DFT results

formula & symmetry & method & shear modulus μ [GPa] & modulus of elasticity in tension [GPa] \\
\hline
Mg6Cd2SeS7 & I4/mmm & r2SCAN & 49 & 122 \\
rhombohedral Na$_2$Ga$_{11}$O$_{17}$ & R$\bar{3}$m, #166 & r2SCAN & 53 & 138 \\
monoclinic Sr$_3$YO$_4$ & P2/c, #13 & r2SCAN+rVV10 & 70 & 173 \\
cubic PtCdBi & F$\bar{4}$3m, #216 & r2SCAN+rVV10 & 28 & 76 \\
monoclinic Cd$_2$Ni$_3$O$_8$ & C2/m, #12 & r2SCAN+U & 60 & 160 \\
W2MoTc & Fm-3m & PBEsol & 141 & 368 \\
rhombohedral GaAlSb$_2$ & R3m, #160 & r2SCAN+rVV10 & 33 & 84 \\
monoclinic NiPtS$_2$Cl$_2$ & P2/m, #10 & r2SCAN+rVV10 & 20 & 50 \\
BiHgO2Cl & Pnma & r2SCAN+rVV10 & 10 & 29 \\
triclinic MgInGaTe$_2$Se$_2$ & P1, #1 & r2SCAN+rVV10 & 17 & 44 \\
tetragonal Ti$_3$Ru$_5$B$_2$ & P4/mbm, #127 & r2SCAN & 129 & 332 \\
rhombohedral HfAs$_2$S$_2$ & R$\bar{3}$m, #166 & r2SCAN+rVV10 & 19 & 48 \\